Calculated properties

[DFT-PBEsol] MoTiC2 (#166), isolated H solute atom: solution energy of H on the C site = -0.99 eV, C-site substitutional solution enthalpy of H at solute saturation = -0.61 eV, relaxation volume of H on the C site = -0.4 Å3